gaseous InCl2(hmds), name: (bis(trimethylsilyl)amido)dichloroindium by G0W0@ωB97X-D3(BJ)//ωB97X-D3(BJ) (remark: not checked against measurements) => binding energy of occupied level 14 counted down from the HOMO, degenerate levels counted once 15.6 eV, binding energy of occupied level 15 counted down from the HOMO, degenerate levels counted once 16.8 eV, binding energy of occupied level 16 counted down from the HOMO, degenerate levels counted once 22.3 eV, binding energy of occupied level 17 counted down from the HOMO, degenerate levels counted once 22.7 eV, binding energy of occupied level 18 counted down from the HOMO, degenerate levels counted once 23.2 eV, binding energy of occupied level 19 counted down from the HOMO, degenerate levels counted once 23.8 eV
gaseous aniline by G0W0@ωB97X-D3(BJ)//ωB97X-D3(BJ) (remark: not checked against measurements) => binding energy of occupied level 14 counted down from the HOMO, degenerate levels counted once 23.0 eV, binding energy of occupied level 15 counted down from the HOMO, degenerate levels counted once 23.4 eV, binding energy of occupied level 16 counted down from the HOMO, degenerate levels counted once 25.9 eV, binding energy of occupied level 17 counted down from the HOMO, degenerate levels counted once 28.5 eV